Simulation summary

Cu2O [Pn-3m] (+3% uniaxial strain along [111], other dimensions held) was studied in LDA (VWN), where its calculated direct gap Eg,dir equals 0.490 eV. Measurements on unstrained Cu2O (cubic, Pn-3m) find a band gap of 2.17 eV (298 K).
AlBN2 [Pmm2] was studied in HSE06@PBE, where its calculated Eg equals 3.65 eV.